r2SCAN predicts that YIn3O3 (P21/m) has a ρ_calc of 5.84 g/cc, a decomposition energy (negative if stable) of 201 meV per atom, an E_coh of 4.68 eV/atom and a density of states at the Fermi energy of 0.17 per eV per atom.
HSE06 gives NbV3O4 (P4mm) a calculated direct gap Eg^dir of 2.10 eV, a ρ_calc of 6.24 g/cc and a decomposition energy (negative if stable) of 227 meV per atom.
r2SCAN gives tetragonal Sc-Co-Pd-In compound Sc3Co4Pd2In3 (116) (I4/mmm, #139) an E_vac − EF of 4.17 eV.
r2SCAN predicts that RbFeMoO5 (P21) has a largest atom-resolved magnetic moment of 3.49 μ_B, a saturation magnetisation μ_0M_s of 0.00 T and a min(E_non-FM) − EFM of -329 meV per magnetic atom.
r2SCAN predicts that tetragonal As2Hf4O17Sc2Sr7V2 (I4/mmm, #139) has a calculated Eg of 0.25 eV.
the RPA on formation and cohesion (on r²SCAN's orbitals) predicts that monoclinic YZrNi2Si2 (yttrium zirconium nickel silicide) (P2_1/m, #11) has a RPA cohesive energy of 5.43 eV/atom.
r2SCAN gives MgB2O4 (Fdd2) a cell volume per atom of 7.4 A^3/atom.
r2SCAN gives trigonal LaAu3C3 (lanthanum gold carbide) (P-3m1, #164) a total magnetic moment per atom of 0.00 μB/atom.
r2SCAN predicts that cubic V3MnO (vanadium manganese oxide) (Pm-3m, #221) (nonmagnetic calculation) has a ρ_calc of 6.53 g/cc, an E_coh of 4.59 eV/atom and a density of states at the Fermi energy of 1.483 per eV per atom.
r²SCAN+rVV10 gives monoclinic Ni2ZrS4 (nickel zirconium sulfide) (P2/m, #10) a ρ_calc of 4.64 g/cc, a decomposition energy (negative if stable) of 22 meV per atom and an E_coh of 5.05 eV/atom.
r2SCAN gives NaAlTe2 (I222) a heat of formation of -0.79 eV/atom.
PBEsol+DMFT at 600 K with a fixed double counting gives tetragonal Cu6PdAl7Se14 (copper palladium aluminum selenide) (P-4m2, #115) (double counting: fixed, bands: pbesol, kelvin: 600) a magnetic-ion PDOS normalized to the total DOS at the poorer DMFT gap edge (0 when the gap is absent or determined by a wide band) of 0.00 %.
r2SCAN gives ZrTiCr2SnGe (Pmc21) a cell volume per atom of 17.9 A^3/atom.
r2SCAN gives orthorhombic Ta2Mn4Al3C3 (tantalum manganese aluminum carbide) (Cmcm, #63) a ρ_calc of 8.12 g/cc, a decomposition energy (negative if stable) of 84 meV per atom, an E_coh of 5.52 eV/atom and a density of states at the Fermi energy of 0.42 per eV per atom.
r2SCAN predicts that the (101) surface of MgZnS2 (I-42d) has an E_surf of 0.80 J m⁻².
r²SCAN+rVV10 predicts that orthorhombic AsCrFMn (Pmmn, #59) has a heat of formation of -1.21 eV/atom.